When gaseous Ag(allyl) (name: (allyl)silver) is calculated with binary-encounter-Bethe (BEB) theory on G0W0 levels//ωB97X-D3(BJ) (remark: not checked against measurements), the k_iz (Maxwellian, T_e = 2 eV) is 8.8e-16 m³/s, the k_iz (Maxwellian, T_e = 3 eV) is 5.1e-15 m³/s, the k_iz (Maxwellian, T_e = 5 eV) is 2.6e-14 m³/s and the k_iz (Maxwellian, T_e = 10 eV) is 1.2e-13 m³/s.
We ran binary-encounter-Bethe (BEB) theory on Hartree-Fock orbitals with an ωB97M-V threshold on gaseous NbO(OH)(OiPr)2 (name: hydroxodiisopropoxooxoniobium) (remark: not checked against measurements) and found that its k_iz (Maxwellian, T_e = 2 eV) is 2.4e-16 m³/s, its k_iz (Maxwellian, T_e = 3 eV) is 2.6e-15 m³/s, its k_iz (Maxwellian, T_e = 5 eV) is 2.2e-14 m³/s and its k_iz (Maxwellian, T_e = 10 eV) is 1.4e-13 m³/s.
We ran binary-encounter-Bethe (BEB) theory on G0W0 levels//ωB97X-D3(BJ) on gaseous GaBr2 (name: gallium dibromide) (remark: not checked against measurements) and found that its k_iz (Maxwellian, T_e = 2 eV) is 4.6e-16 m³/s, its k_iz (Maxwellian, T_e = 3 eV) is 3.6e-15 m³/s, its k_iz (Maxwellian, T_e = 5 eV) is 2.1e-14 m³/s and its k_iz (Maxwellian, T_e = 10 eV) is 9.7e-14 m³/s.
We ran binary-encounter-Bethe (BEB) theory on G0W0 levels//ωB97X-D3(BJ) on gaseous Si(OH)(OEt)3 (name: triethoxy(hydroxy)silane) (remark: not checked against measurements) and found that its k_iz (Maxwellian, T_e = 2 eV) is 3.6e-16 m³/s, its k_iz (Maxwellian, T_e = 3 eV) is 3.7e-15 m³/s, its k_iz (Maxwellian, T_e = 5 eV) is 2.8e-14 m³/s and its k_iz (Maxwellian, T_e = 10 eV) is 1.7e-13 m³/s.
We ran binary-encounter-Bethe (BEB) theory on G0W0 levels//ωB97X-D3(BJ) on gaseous GaMe(PH3) (name: methyl(phosphine)gallium) (remark: not checked against measurements) and found that its k_iz (Maxwellian, T_e = 2 eV) is 9.5e-16 m³/s, its k_iz (Maxwellian, T_e = 3 eV) is 5.2e-15 m³/s, its k_iz (Maxwellian, T_e = 5 eV) is 2.5e-14 m³/s and its k_iz (Maxwellian, T_e = 10 eV) is 1.1e-13 m³/s.
We ran binary-encounter-Bethe (BEB) theory on G0W0 levels//ωB97X-D3(BJ) on gaseous StBu (name: tert-butanethiyl radical) (remark: not checked against measurements) and found that its k_iz (Maxwellian, T_e = 2 eV) is 4.3e-16 m³/s, its k_iz (Maxwellian, T_e = 3 eV) is 3.4e-15 m³/s, its k_iz (Maxwellian, T_e = 5 eV) is 2.2e-14 m³/s and its k_iz (Maxwellian, T_e = 10 eV) is 1.1e-13 m³/s.
We ran binary-encounter-Bethe (BEB) theory on G0W0 levels//ωB97X-D3(BJ) on gaseous AsFCl2 (name: dichlorofluoroarsine) (remark: not checked against measurements) and found that its k_iz (Maxwellian, T_e = 2 eV) is 1.6e-16 m³/s, its k_iz (Maxwellian, T_e = 3 eV) is 1.6e-15 m³/s, its k_iz (Maxwellian, T_e = 5 eV) is 1.3e-14 m³/s and its k_iz (Maxwellian, T_e = 10 eV) is 7.1e-14 m³/s.
When gaseous GaMe3(NCMe) (name: (acetonitrile)trimethylgallium) is calculated with binary-encounter-Bethe (BEB) theory on G0W0 levels//ωB97X-D3(BJ) (remark: not checked against measurements), the k_iz (Maxwellian, T_e = 2 eV) is 6.4e-16 m³/s, the k_iz (Maxwellian, T_e = 3 eV) is 4.7e-15 m³/s, the k_iz (Maxwellian, T_e = 5 eV) is 2.9e-14 m³/s and the k_iz (Maxwellian, T_e = 10 eV) is 1.4e-13 m³/s.
When gaseous GaMeI2 (name: diiodo(methyl)gallium) is calculated with binary-encounter-Bethe (BEB) theory on G0W0 levels//ωB97X-D3(BJ) (remark: not checked against measurements), the k_iz (Maxwellian, T_e = 2 eV) is 8.4e-16 m³/s, the k_iz (Maxwellian, T_e = 3 eV) is 6.1e-15 m³/s, the k_iz (Maxwellian, T_e = 5 eV) is 3.4e-14 m³/s and the k_iz (Maxwellian, T_e = 10 eV) is 1.5e-13 m³/s.
When gaseous Fe(CO)(NO) (name: carbonyl(nitrosyl)iron) is calculated with binary-encounter-Bethe (BEB) theory on Hartree-Fock orbitals with an ωB97M-V threshold (remark: not checked against measurements; its ionization threshold is unsure; spin-contaminated), the k_iz (Maxwellian, T_e = 2 eV) is 3.5e-16 m³/s, the k_iz (Maxwellian, T_e = 3 eV) is 2e-15 m³/s and the k_iz (Maxwellian, T_e = 5 eV) is 1.1e-14 m³/s.
We ran binary-encounter-Bethe (BEB) theory on G0W0 levels//ωB97X-D3(BJ) on gaseous RuCl2Br2 (name: dibromodichlororuthenium) (remark: not checked against measurements) and found that its k_iz (Maxwellian, T_e = 2 eV) is 5.7e-16 m³/s, its k_iz (Maxwellian, T_e = 3 eV) is 4.8e-15 m³/s, its k_iz (Maxwellian, T_e = 5 eV) is 3.1e-14 m³/s and its k_iz (Maxwellian, T_e = 10 eV) is 1.6e-13 m³/s.
We ran binary-encounter-Bethe (BEB) theory on G0W0 levels//ωB97X-D3(BJ) on gaseous AlH(NH2)2 (name: diamidohydridoaluminium) (remark: not checked against measurements) and found that its k_iz (Maxwellian, T_e = 2 eV) is 2.8e-16 m³/s, its k_iz (Maxwellian, T_e = 3 eV) is 2.2e-15 m³/s, its k_iz (Maxwellian, T_e = 5 eV) is 1.4e-14 m³/s and its k_iz (Maxwellian, T_e = 10 eV) is 6.7e-14 m³/s.
When gaseous Ir(C5Me5)(CO)2 (name: dicarbonyl(pentamethylcyclopentadienyl)iridium) is calculated with binary-encounter-Bethe (BEB) theory on G0W0 levels//ωB97X-D3(BJ) (remark: not checked against measurements), the k_iz (Maxwellian, T_e = 2 eV) is 1.9e-15 m³/s, the k_iz (Maxwellian, T_e = 3 eV) is 1.1e-14 m³/s, the k_iz (Maxwellian, T_e = 5 eV) is 5.9e-14 m³/s and the k_iz (Maxwellian, T_e = 10 eV) is 2.8e-13 m³/s.
We ran binary-encounter-Bethe (BEB) theory on G0W0 levels//ωB97X-D3(BJ) on gaseous InMe2(O2CH) (name: (formato)dimethylindium) (remark: not checked against measurements) and found that its k_iz (Maxwellian, T_e = 2 eV) is 2.9e-16 m³/s, its k_iz (Maxwellian, T_e = 3 eV) is 2.6e-15 m³/s, its k_iz (Maxwellian, T_e = 5 eV) is 1.8e-14 m³/s and its k_iz (Maxwellian, T_e = 10 eV) is 1e-13 m³/s.
We ran binary-encounter-Bethe (BEB) theory on G0W0 levels//ωB97X-D3(BJ) on gaseous RuS2 (name: ruthenium disulfide) (remark: not checked against measurements; a ground state's spin is unsure) and found that its k_iz (Maxwellian, T_e = 2 eV) is 7.6e-16 m³/s, its k_iz (Maxwellian, T_e = 3 eV) is 5.1e-15 m³/s, its k_iz (Maxwellian, T_e = 5 eV) is 2.7e-14 m³/s and its k_iz (Maxwellian, T_e = 10 eV) is 1.2e-13 m³/s.
When gaseous MnH(CO)3 (name: tricarbonylhydridomanganese) is calculated with binary-encounter-Bethe (BEB) theory on G0W0 levels//ωB97X-D3(BJ) (remark: not checked against measurements; a ground state's spin is unsure), the k_iz (Maxwellian, T_e = 2 eV) is 5.1e-16 m³/s, the k_iz (Maxwellian, T_e = 3 eV) is 3.1e-15 m³/s, the k_iz (Maxwellian, T_e = 5 eV) is 1.7e-14 m³/s and the k_iz (Maxwellian, T_e = 10 eV) is 8.6e-14 m³/s.
We ran binary-encounter-Bethe (BEB) theory on G0W0 levels//ωB97X-D3(BJ) on gaseous SiHClBrI (name: bromochloroiodosilane) (remark: not checked against measurements) and found that its k_iz (Maxwellian, T_e = 2 eV) is 4.9e-16 m³/s, its k_iz (Maxwellian, T_e = 3 eV) is 4.2e-15 m³/s, its k_iz (Maxwellian, T_e = 5 eV) is 2.7e-14 m³/s and its k_iz (Maxwellian, T_e = 10 eV) is 1.3e-13 m³/s.
We ran binary-encounter-Bethe (BEB) theory on G0W0 levels//ωB97X-D3(BJ) on gaseous Fe(cod) (name: (1,5-cyclooctadiene)iron) (remark: not checked against measurements; spin-contaminated) and found that its k_iz (Maxwellian, T_e = 2 eV) is 1.9e-15 m³/s, its k_iz (Maxwellian, T_e = 3 eV) is 9.8e-15 m³/s, its k_iz (Maxwellian, T_e = 5 eV) is 4.8e-14 m³/s and its k_iz (Maxwellian, T_e = 10 eV) is 2.1e-13 m³/s.
We ran binary-encounter-Bethe (BEB) theory on G0W0 levels//ωB97X-D3(BJ) on gaseous Ta(NEt)Cl3 (name: trichloro(ethylimido)tantalum) (remark: not checked against measurements) and found that its k_iz (Maxwellian, T_e = 2 eV) is 4.3e-16 m³/s, its k_iz (Maxwellian, T_e = 3 eV) is 4.1e-15 m³/s, its k_iz (Maxwellian, T_e = 5 eV) is 2.9e-14 m³/s and its k_iz (Maxwellian, T_e = 10 eV) is 1.6e-13 m³/s.
We ran binary-encounter-Bethe (BEB) theory on G0W0 levels//ωB97X-D3(BJ) on gaseous SiI(OMe)2 (name: iododimethoxosilicon) (remark: not checked against measurements) and found that its k_iz (Maxwellian, T_e = 2 eV) is 7.1e-16 m³/s, its k_iz (Maxwellian, T_e = 3 eV) is 5e-15 m³/s, its k_iz (Maxwellian, T_e = 5 eV) is 2.9e-14 m³/s and its k_iz (Maxwellian, T_e = 10 eV) is 1.3e-13 m³/s.
We ran binary-encounter-Bethe (BEB) theory on G0W0 levels//ωB97X-D3(BJ) on gaseous ZrOBr2 (name: dibromooxozirconium) (remark: not checked against measurements) and found that its k_iz (Maxwellian, T_e = 2 eV) is 3.8e-16 m³/s, its k_iz (Maxwellian, T_e = 3 eV) is 3.4e-15 m³/s, its k_iz (Maxwellian, T_e = 5 eV) is 2.2e-14 m³/s and its k_iz (Maxwellian, T_e = 10 eV) is 1.1e-13 m³/s.
We ran binary-encounter-Bethe (BEB) theory on G0W0 levels//ωB97X-D3(BJ) on gaseous Cu(acac)(py) (name: (acetylacetonato)(pyridine)copper) (remark: not checked against measurements) and found that its k_iz (Maxwellian, T_e = 2 eV) is 1.4e-15 m³/s, its k_iz (Maxwellian, T_e = 3 eV) is 8.6e-15 m³/s, its k_iz (Maxwellian, T_e = 5 eV) is 4.8e-14 m³/s and its k_iz (Maxwellian, T_e = 10 eV) is 2.3e-13 m³/s.
We ran binary-encounter-Bethe (BEB) theory on G0W0 levels//ωB97X-D3(BJ) on gaseous BH(OH) (name: hydrido(hydroxo)boron) (remark: not checked against measurements) and found that its k_iz (Maxwellian, T_e = 2 eV) is 1.8e-16 m³/s, its k_iz (Maxwellian, T_e = 3 eV) is 1.1e-15 m³/s, its k_iz (Maxwellian, T_e = 5 eV) is 6.2e-15 m³/s and its k_iz (Maxwellian, T_e = 10 eV) is 3e-14 m³/s.
When gaseous Ru(Me-amd) (name: (N,N'-dimethylacetamidinato)ruthenium) is calculated with binary-encounter-Bethe (BEB) theory on G0W0 levels//ωB97X-D3(BJ) (remark: not checked against measurements; a ground state's spin is unsure), the k_iz (Maxwellian, T_e = 2 eV) is 2.4e-15 m³/s, the k_iz (Maxwellian, T_e = 3 eV) is 1.2e-14 m³/s, the k_iz (Maxwellian, T_e = 5 eV) is 5.3e-14 m³/s and the k_iz (Maxwellian, T_e = 10 eV) is 2.1e-13 m³/s.
When gaseous NbF4(OtBu) (name: (tert-butoxo)tetrafluoroniobium) is calculated with binary-encounter-Bethe (BEB) theory on Hartree-Fock orbitals with an ωB97M-V threshold (remark: not checked against measurements), the k_iz (Maxwellian, T_e = 2 eV) is 9.6e-17 m³/s, the k_iz (Maxwellian, T_e = 3 eV) is 1.2e-15 m³/s, the k_iz (Maxwellian, T_e = 5 eV) is 1.1e-14 m³/s and the k_iz (Maxwellian, T_e = 10 eV) is 8.3e-14 m³/s.
When gaseous Ta(NEtMe) (name: (ethylmethylamido)tantalum) is calculated with binary-encounter-Bethe (BEB) theory on G0W0 levels//ωB97X-D3(BJ) (remark: not checked against measurements), the k_iz (Maxwellian, T_e = 2 eV) is 3.1e-15 m³/s, the k_iz (Maxwellian, T_e = 3 eV) is 1.3e-14 m³/s, the k_iz (Maxwellian, T_e = 5 eV) is 5.1e-14 m³/s and the k_iz (Maxwellian, T_e = 10 eV) is 1.8e-13 m³/s.
We ran binary-encounter-Bethe (BEB) theory on G0W0 levels//ωB97X-D3(BJ) on gaseous Si(OH)(OtBu) (name: (tert-butoxo)(hydroxo)silicon) (remark: not checked against measurements) and found that its k_iz (Maxwellian, T_e = 2 eV) is 4e-16 m³/s, its k_iz (Maxwellian, T_e = 3 eV) is 3.4e-15 m³/s, its k_iz (Maxwellian, T_e = 5 eV) is 2.3e-14 m³/s and its k_iz (Maxwellian, T_e = 10 eV) is 1.2e-13 m³/s.
When gaseous NBr3 (name: nitrogen tribromide) is calculated with binary-encounter-Bethe (BEB) theory on G0W0 levels//ωB97X-D3(BJ) (remark: not checked against measurements), the k_iz (Maxwellian, T_e = 2 eV) is 4.6e-16 m³/s, the k_iz (Maxwellian, T_e = 3 eV) is 3.8e-15 m³/s, the k_iz (Maxwellian, T_e = 5 eV) is 2.4e-14 m³/s and the k_iz (Maxwellian, T_e = 10 eV) is 1.1e-13 m³/s.
When gaseous SnEt3Cl (name: chlorotriethyltin) is calculated with binary-encounter-Bethe (BEB) theory on G0W0 levels//ωB97X-D3(BJ) (remark: not checked against measurements), the k_iz (Maxwellian, T_e = 2 eV) is 6.2e-16 m³/s, the k_iz (Maxwellian, T_e = 3 eV) is 5.3e-15 m³/s, the k_iz (Maxwellian, T_e = 5 eV) is 3.6e-14 m³/s and the k_iz (Maxwellian, T_e = 10 eV) is 1.9e-13 m³/s.
When gaseous P(NH2)(NHtBu)2 (name: aminobis(tert-butylamino)phosphine) is calculated with binary-encounter-Bethe (BEB) theory on Hartree-Fock orbitals with an ωB97M-V threshold (remark: not checked against measurements), the k_iz (Maxwellian, T_e = 2 eV) is 8.6e-16 m³/s, the k_iz (Maxwellian, T_e = 3 eV) is 6.1e-15 m³/s, the k_iz (Maxwellian, T_e = 5 eV) is 3.8e-14 m³/s and the k_iz (Maxwellian, T_e = 10 eV) is 2e-13 m³/s.
When gaseous CrF5 (name: chromium pentafluoride) is calculated with binary-encounter-Bethe (BEB) theory on G0W0 levels//ωB97X-D3(BJ) (remark: not checked against measurements), the k_iz (Maxwellian, T_e = 2 eV) is 2e-17 m³/s, the k_iz (Maxwellian, T_e = 3 eV) is 3.6e-16 m³/s, the k_iz (Maxwellian, T_e = 5 eV) is 4.4e-15 m³/s and the k_iz (Maxwellian, T_e = 10 eV) is 3.6e-14 m³/s.
When gaseous CH3CF=CH2 (name: 2-fluoropropene) is calculated with binary-encounter-Bethe (BEB) theory on G0W0 levels//ωB97X-D3(BJ) (remark: not checked against measurements), the k_iz (Maxwellian, T_e = 2 eV) is 1.3e-16 m³/s, the k_iz (Maxwellian, T_e = 3 eV) is 1.2e-15 m³/s, the k_iz (Maxwellian, T_e = 5 eV) is 8.5e-15 m³/s and the k_iz (Maxwellian, T_e = 10 eV) is 5e-14 m³/s.